At the DFT (LDA) level, a Sb-for-Se substitution (SbSe) (next to 3 Cd and 1 Mg) in tetragonal MgCd6ZnSe8 [#111] (1 in 16) (remark: doubtful: it includes the strain energy of another functional's geometry) shows a substitutional energy of 2.25 eV.